Calculations on monoclinic AlGaO3 (C2/m) with DFT (LDA) yield an E_mix (ref. Ga2O3 and Al2O3, both C2/m) of 1.671 meV atom⁻¹.